We ran r²SCAN on Al migration by the vacancy mechanism in ZrN (Fm-3m) (on Zr's site, paired with a vacancy of Zr) (remark: not checked against measurements) and found that its vacancy–solute binding energy, positive for attraction is 0.30 eV.
We ran CCSD(T)//ωB97X-D3(BJ) on the gas-phase dissociative electron attachment e⁻ + CpH → C5H5 (SMILES [C]1=CCC=C1) + H⁻ (parent molecule: cyclopentadiene) (remark: not checked against measurements) and found that its 0 K thermochemical limit for the reaction is 4.21 eV.
When cleavage of the Si–C bond in Si(OSiH₃)₃-CH₃, a molecular model of low-k organosilicate glass, by aqueous HF + H₃O⁺ (explicit solvation by 3 extra waters, 1 molar etchant in preassociated form, associative channel) is calculated with ωB97M-V/SMD//B3LYP-D4 (remark: this method missed its lab check; the change with temperature is unreliable), the overall free-energy barrier ΔG‡ (80 °C, largest climb from the reactants or any earlier minimum) is 185.5 kJ mol⁻¹ and the log10 of the Eyring rate constant per bond (s⁻¹) at 80 °C and 1 M preassociated etchant is -14.6.
When rock salt Al0.83Sc0.17N with In on 12.5% of the cation sites (stress-free, one quasi-random Al34Sc8In6N48 cell) is calculated with DFT-LDA (remark: the same calculation in r2SCAN+rVV10 missed its lab check), the energy difference from the wurtzite phase, E − E_wurtzite is 209.5 meV per formula unit.
When the reaction COOH* → CO* + OH* on Si-terminated NbSi2(10-12) is calculated with optB88-vdW//rev-vdW-DF2 (remark: not checked against measurements), the reaction energy E_rxn, non-interacting separate adsorbates is -1.17 eV.
When the gas-phase reaction Cr(vtms)(CO)5 → Cr(CO)5 + SiMe3(vinyl) (vtms: vinyltrimethylsilane) is calculated with r2SCAN-D4//PBE0-D3(BJ) (remark: this method missed its lab check), the BDE_298 is 121.4 kJ mol⁻¹.
When a single Cu adatom on Cu(111) with the in-plane lattice expanded by 1.5% in both directions is calculated with transition-state theory on RPBE with r2SCAN+rVV10's prefactor (remark: not checked against measurements; only a scale, as the barrier is under 3 kT), the hopping rate per path in the easiest direction at 25 °C is 2.2e+11 s⁻¹, the hopping rate per path in the easiest direction at 100 °C is 3.5e+11 s⁻¹, the hopping rate per path in the easiest direction at 250 °C is 5.8e+11 s⁻¹ and the hopping rate per path in the easiest direction at 400 °C is 7.6e+11 s⁻¹.
When an adatom of O on free-standing monolayer WS2 (2H) under 2% biaxial compression is calculated with HSE (remark: such values missed their lab check), the (−1/0) acceptor level above the valence band is 2.71 eV, the (−1/0) acceptor level below the conduction band is -0.16 eV and the (0/-1) transition level referenced to vacuum is -3.32 eV.
We ran HSE06 on r2SCAN geometries on an H atom (neighbours Zn at 1.59 Å (which has 2 O), In at 2.30 Å (5 O); nearest O at 2.52 and 2.73 Å) at interstitial H (charge -1; as H on metal; nearest metals Zn at 1.6 Å, In at 2.3 Å, In at 2.6 Å, Ga at 3.4 Å and In at 3.6 Å) in amorphous indium gallium zinc oxide with an atomic ratio of In:Ga:Zn = 2:2:1 (remark: such values missed their lab check, which had only other elements; a learned potential made the glass; usually not the lowest form at this charge) and found that its C_Q (e²qQ/h) of ²H is 0.065 MHz and its electric field gradient asymmetry parameter is 0.12.
We ran r²SCAN on a freestanding 1.09 nm (010) film of TiSi (Pnma) (6 monolayers) (remark: not checked against measurements) and found that its excess energy with respect to bulk at 0 K is 0.341 eV per atom and its excess energy normalized by the nominal surface area at 0 K is 2.02 J/m².
We ran B2GP-PLYP-D3(BJ)//ωB97X-D3(BJ) on the gas-phase dissociative ionization e⁻ + SbCl2(NMe2) → SbCl(NMe2)⁺ + Cl + 2 e⁻ (remark: not checked against measurements) and found that its 0 K thermochemical limit for the reaction is 10.17 eV.
When an O atom (in C7H5CoO2; bonded to C) of reacted CoCp(CO)2 (inserted into a surface Si-O bond) on dried amorphous SiO2, with strained, exposed Si and 1.4 free OH per nm² (coverage 0.69 per nm²) is calculated with HSE06 ΔSCF on r2SCAN+rVV10 geometries (remark: not checked against measurements; one small patch, and a learned potential made the glass; the surface is metastable, as it has a lower form; other products may be lower), the core-level O 1s binding-energy shift (relative to O bonded to C in gaseous CoCp(CO)2) is -1.93 eV.
When the product complex of the gas-phase silylation Cu(iPr-amd) + Si2H6 → Cu(SiH3) + SiH3N(C(CH3)(NCH(CH3)2))(CH(CH3)2) (singlet; iPr-amd: N,N'-diisopropylacetamidinate) is calculated with ωB97X-D3(BJ), the interatomic distance R(Cu-N) for the bond cleaved during the reaction is 1.97 Å, the Cu–N Mayer BO (bond cleaved in the reaction) is 0.48, the length of the Si-Si bond cleaved in the reaction is 4.18 Å, the MBO of the breaking Si–Si bond is 0.00, the r_Cu–Si (bond formed during the reaction) is 2.27 Å and the Mayer bond index of the Cu-Si bond that the reaction creates is 0.98.
We ran PBEsol on HSE06 geometries on the model's 21 Si atoms bonded to two Ge and two Si in the Si0.75Ge0.25 in a stack of nitrided SiO2 on Si0.75Ge0.25(110) strained to Si (remark: atoms' shifts narrowly missed their lab check; one small model of the interface; the frozen core made Si's shifts 12% too large in test molecules) and found that its average initial-state silicon 2p core-level binding energy shift with respect to the mean line position within the Si₀.₇₅Ge₀.₂₅ is -0.01 eV, its minimum silicon 2p binding energy shift excluding final-state effects, measured from the average line inside the Si₀.₇₅Ge₀.₂₅ is -0.20 eV and its maximum initial-state chemical shift of the Si 2p binding energy from its average inside the Si₀.₇₅Ge₀.₂₅ is 0.12 eV.
We ran r²SCAN on an O atom (bonded to 1 In and 3 Zn; 2.70 Å from the defect) at interstitial H (charge -1; as H on metal; nearest metals Zn at 1.7 Å, Zn at 1.8 Å, Zn at 2.4 Å, Zn at 2.6 Å and Zn at 2.6 Å) in amorphous indium gallium zinc oxide with an atomic ratio of In:Ga:Zn = 1:1:4 (remark: not checked against measurements; a learned potential made the glass; usually not the lowest form at this charge; without the cell's charged background, about 0.2 eV higher per unit of positive charge; with the core hole its sign may differ) and found that its O 1s binding energy shift without final-state effects, relative to the O average in the defect-free film is 0.19 eV and its initial-state ΔBE(O 1s) vs. the same atom without the defect is -0.01 eV.
When the reaction Si-C + NH3 → Si-NH2 + H-C of one molecule with one Si-C bond in a-SiOCN (11 at.% H, Si₄₀O₄₀N₁₈C₁₀H₁₄ supercell) (at one 1.98 Å bond picked for a low transition state and for a low product, with the attacked Si bonded to 2 O, 1 N and 1 C, and the leaving C to 2 H and 2 Si at angles of 97°, 109° and 140° to the bond, in the product) is calculated with r2SCAN+rVV10 (remark: the glass is a bond-switching model), the q_Bader(attacked Si) is 3.20 e, the q_Bader(leaving C) is -0.78 e, the Bader effective charge of the N atom originating from the molecule is -1.66 e and the QTAIM charge of the transferred H atom is 0.02 e.
When N on O's site in α-Al2O3 (R-3c) (neutral, 1 unpaired electron) is calculated with r²SCAN, the N displacement from the ideal lattice site is 0.04 Å.
We ran PBEsol on rescaled r2SCAN geometries on O at an interstitial site (Oᵢ) in TaC (Fm3̄m) (H₂O and H₂ partial pressures of 1 bar each, compound formation neglected) (remark: not checked against measurements) and found that its log10 of the equilibrium concentration of dissolved O in atoms per host atom at 100 °C is -64.2, its log10 of the equilibrium concentration of dissolved O in atoms per host atom at 400 °C is -36.4 and its log10 of the equilibrium concentration of dissolved O in atoms per host atom at 800 °C is -23.4.
When one impact of a neutral 5 eV Cl atom on p(2×2)-reconstructed clean Si(100) with buckled dimers (incident along the normal, on a line that passes 1.79 Å from Si at the top and 0.84 Å from Si 1.4 Å below the top, slab at 0 K, at the moment of the greatest force on the projectile) is calculated with PBEsol on r2SCAN geometries (remark: not checked against measurements; one trajectory, not a mean), the potential energy referenced to the undisturbed surface and a distant projectile is -0.69 eV.
When the band of the symmetric Si-C stretch of CH3 bonded to Si (one mode per cell) at the reacting site after the step Si-H* + SiMe3(NMe2) → Si-SiMe3* + HNMe2 on H-terminated Si₀.₅Ge₀.₅(100)-(2×1) (one H per dimer atom) (cell covering 1.2 square nanometres) is calculated with rev-vdW-DF2 (remark: not checked against measurements; one random arrangement of the alloy; the product may have lower forms), the IR intensity per cell with the field normal to the surface is 4.5 km/mol.
When gaseous SiH2I2 is calculated with PBE0-D3(BJ), the dipole moment (magnitude) is 0.81 D, the HOMO level is -7.76 eV, the calculated HOMO–LUMO separation is 6.26 eV, the vibrational energy at 0 K is 49.0 kJ mol⁻¹ and the standard-state entropy at 298 K is 326 J/(mol K).
When N on O's site in amorphous Ga2O3 (at an O site originally bonded to Ga at 1.86 Å, Ga at 1.89 Å, Ga at 1.96 Å) is calculated with DD-PBE0 (remark: a learned potential made the glass; not checked against measurements, and a related check on crystals missed; one site in one model), the (−1/+1) transition level below the conduction band is 2.33 eV and the (−1/+1) transition level above the valence band is 2.55 eV.
We ran r²SCAN on polar orthorhombic (Pca21) Hf0.5Zr0.5O2 with Zn on 3.12% of the cation sites and compensating vacancies on 1.56% of the O sites ((001) film at +2% biaxial strain, one quasi-random Zr16Hf15ZnO63 cell, single domain, axis 1 the long one and 3 along the polarization as counted from fluorite) (remark: not checked against measurements) and found that its elastic constant C44 is 77 GPa, its elastic constant C55 is 56 GPa and its elastic constant C66 is 91 GPa.
When the reaction Mo(N(CH3)2)* + H* → Mo* + HN(CH3)2* on Si-terminated Mo5Si3(110) is calculated with r2SCAN+rVV10//rev-vdW-DF2 (remark: the same calculation in rev-vdW-DF2 missed its lab check; only an estimate, as no saddle converged), the barrier height from the separately adsorbed reactants is 1.70 eV.